First-principles data

SrCuSF in P4/nmm, no. 129
functional: r²SCAN+D3(BJ)
electron effective mass: 0.36 mₑ

SrAlO3 in Pm-3m, no. 221
functional: LDA
volume per atom: 11 Å³/atom

FeAg3F7 in Cmmm, no. 65
functional: LAK
electronic density of states near the Fermi level (within about 0.4 eV): 0.340 states/eV per atom
spin polarisation of the electronic states near the Fermi level: 61.37 %
largest on-site spin moment: 4.285 μB

BiSbO2Se in Cmmm, no. 65
functional: optB86b-vdW
remark: doubtful: it includes the strain energy of another functional's geometry
formation energy from the elements: -1.1 eV per atom